r2SCAN+rVV10 predicts that In substituting for Sn (site 2 of 2) in HgZnSn2Sb4 in I-4 (1 in 8) has a calculated HOMO-LUMO energy gap ΔE_HL of 0.000 eV.
HISS predicts that a substitutional Cu impurity at the Mg site (Cu_Mg) in bridgmanite (MgO3Si) in Pnma, No. 62 (1/8 substitution) has a calculated HOMO-LUMO energy gap ΔE_HL of 4.507 eV, a net μ_spin per cell of 1 μB and a highest spin magnetic moment among all atomic sites of 0.809 μB.
DD-PBE0 gives a substitutional Cr impurity at the Hg site (Cr_Hg) in Cu2HgS4Si in Pmn21, No. 31 (1/4 substitution) a calculated HOMO-LUMO energy gap ΔE_HL of 1.049 eV, a net μ_spin per cell of 4 μB and a highest spin magnetic moment among all atomic sites of 3.502 μB.
MGGAC gives Si substituting for N (site 3 of 8) in InAlN2 in Pm (1 in 16) a calculated HOMO-LUMO energy gap ΔE_HL of 0.000 eV.